Computed values

- orthorhombic Al2SeS (Pmn2_1), +0.8% uniaxial strain along [100]: HSE06@PBE calculated band gap 2.45 eV
- stannite Cu2CoSnSe4, -1.2% biaxial strain in the (110) plane: DFT-PBEsol calculated band gap 0.00 eV
- trigonal CoPd (P3m1), +2.4% uniaxial strain along [0001]: DFT-PBEsol calculated band gap 0.00 eV; vs measured: unstrained Pd0.5Co0.5 (alloy): band gap = 0 eV (metallic, no gap)
- orthorhombic HfTaSi4 (F222): optB86b-vdW calculated band gap 0.00 eV
- hexagonal NaGaSeTe (P6_3mc), on the lattice of InGaSeTe: optB88-vdW calculated band gap 0.00 eV
- SrCaAsI (Pmm2), +1% biaxial strain in the (001) plane, other dimensions held: LAK calculated band gap 1.03 eV
- rhombohedral HfMoCN (R3m): PW91 calculated band gap 0.00 eV
- cubic Pb2HfTiO6 (Fm-3m), +1.2% uniaxial strain along [110]: LDA+U calculated band gap 2.40 eV